DFT results

Calculations on acetylacetone (enol) adsorbed on Mo(110), with half a layer of O in threefold hollows (2×1) (coverage 0.89 per nm², reacted: split into C5H7O2 (on Mo) and H (on Mo), 1 O-H bond opened) with rev-vdW-DF2 (remark: not checked against measurements; other products may be lower) yield a ΔE_ads, reactive, from the gas phase (exothermic < 0) of -2.40 eV.
With r2SCAN+rVV10, we obtain for AlMe3 adsorbed on GaN(0001), with OH on three in four of the top Ga atoms and H2O on the rest (coverage 0.95 per nm², reacted: split into AlCH3 (on O) and C2H6 (unbound), 2 Al-C bonds opened and 1 C-C bond formed) (remark: not checked against measurements; electrons probably enter the slab's conduction band, so it's sensitive to the cell and method; the slab has an unscreened polarization field; counts from the monomer, though the vapour can be largely dimers; the surface is metastable, as it has a lower form; other products may be lower) a ΔE_ads, reactive, from the gas phase (exothermic < 0) of -1.40 eV.
Calculations on HCl(ads) on bare monoclinic-phase HfO2(001) (coverage 0.95 per nm², reacted: split into Cl (on Hf) and H (on O), 1 Cl-H bond opened) with rev-vdW-DF2//r2SCAN+rVV10 (remark: not checked against measurements; the surface is metastable, as it has a lower form) yield a ΔE_ads, reactive, from the gas phase (exothermic < 0) of -2.66 eV.
Calculations on GaMe3 adsorbed on amorphous Al2O3 with 7.2 F per nm² (coverage 0.90 per nm², reacted: split into GaC2H6 (on F) and CH3 (on Al), 1 Ga-C bond opened) with HSE06-D3//r2SCAN+rVV10 (remark: not checked against measurements; one small patch, and a learned potential made the glass; the surface is metastable, as it has a lower form; other products may be lower) yield a ΔE_ads, reactive, from the gas phase (exothermic < 0) of -1.12 eV.